With r2SCAN+U shifted to the HSE06 gap, we obtain for Li3Fe3CrO8 in C2/m, No. 12 a calculated E_onset − E_g of 0.22 eV, a photon energy at which the direct absorption coefficient reaches 10 μm⁻¹ of 2.33 eV, a direct-transition absorption coefficient α(589 nm) of 0.00 per μm and an ideal solar conversion efficiency of a 0.5 micron thick PV cell without phonon-assisted absorption of 15.7 %.